First-principles data

| compound | space group | method | result |
|---|---|---|---|
| monoclinic Ag$_{3}$P$_{11}$ | Cm, no. 8 | HSE06 | calculated least direct gap 1.86 eV |
| orthorhombic MgCrVO$_{4}$ | Imma, no. 74 | HSE06 | calculated least direct gap 2.81 eV; density 4.34 g/cm³; energy above competing phases 3 meV/atom |